{"compound": "Mg2Zn2S3Se", "space_group": "R3m", "method": "HISS", "calculated widest gap near the Fermi level [eV]": 3.559, "calculated gap between filled and empty levels [eV]": 3.559}
{"compound": "LaYMn4Si4", "space_group": "P4/mmm", "system": "V substituting for Mn, 1 in 12", "method": "r2SCAN", "remark": "doubtful: the cells may be in different spin or electronic states, so their differences needn't come from the stated change", "substitution energy [eV]": -0.73}
{"compound": "LaNi3Si2", "space_group": "P63/mmc, No. 194", "method": "OFR2", "remark": "doubtful: it includes the strain energy of another functional's geometry", "formation energy [eV per atom]": -0.69}
{"compound": "(001)-oriented Sc2Ta3C4 surface", "space_group": "C2/m, No. 12", "system": "6.9 Å thick film", "method": "r2SCAN", "work function [eV]": 2.60}
{"compound": "calcium metagermanate perovskite", "space_group": "Pnma, No. 62", "method": "HSE06", "calculated band gap [eV]": 3.92}
{"compound": "NaYTl2Cl6", "space_group": "R-3", "method": "r2SCAN", "calculated widest gap near the Fermi level [eV]": 4.630, "calculated gap between filled and empty levels [eV]": 4.630}
{"compound": "(100)-oriented SrPdSi3 surface", "space_group": "I4mm, No. 107", "system": "4.3 Å thick film", "method": "HSEsol", "density of states within about 0.2 eV of the Fermi level [states/eV per atom]": 0.402}
{"compound": "K2AuCoO4", "space_group": "Amm2, No. 38", "method": "r2SCAN+rVV10", "magnetic moment [μB per atom]": 0.25}
{"compound": "Co2Cu5Al", "space_group": "Pmm2", "method": "LDA", "density of states within about 0.4 eV of the Fermi level [states/eV per atom]": 0.834, "spin polarisation near the Fermi level [%]": -48.31, "largest spin moment on one atom [μB]": 1.296}
{"compound": "IrAlF6", "space_group": "R-3", "system": "(10-10) surface, 7.1 Å film", "method": "PBEsol", "calculated band gap [eV]": 0.33}
{"compound": "L10 NiPt", "space_group": "P4/mmm", "system": "As substituting for Ni, 25% As", "method": "rev-vdW-DF2", "density of states within about 0.4 eV of the Fermi level [states/eV per atom]": 1.209, "spin polarisation near the Fermi level [%]": -27.49, "net spin moment of the cell [μB]": 2.291, "largest spin moment on one atom [μB]": 0.587}
{"compound": "(110)-oriented B3 lithium chloride surface", "system": "3.8 Å thick film", "method": "LDA", "ionization energy [eV]": 7.89}
{"compound": "(110)-oriented ZrAg2In surface", "space_group": "Fm-3m, No. 225", "system": "9.5 Å thick film", "method": "r2SCAN+SOC", "work function [eV]": 4.50}
{"compound": "orthorhombic indium monosulfide", "system": "tungsten at the indium position, 1 out of 16", "method": "r2SCAN", "remark": "doubtful: it relaxed to a cell whose proportions differ from the given one's by over 8%", "net spin moment of the cell [μB]": 3, "largest spin moment on one atom [μB]": 1.767}
{"compound": "(100)-oriented CaAuBiSe3 surface", "space_group": "P21/m, No. 11", "system": "15.1 Å thick film", "method": "PBEsol", "ionization energy [eV]": 4.77}
{"compound": "Ti2RuAu", "space_group": "P4/mmm, No. 123", "system": "tantalum at the titanium position, 1 out of 16", "method": "MS-B86bl", "remark": "doubtful: it includes the strain energy of another functional's geometry", "substitution energy [eV]": 0.67}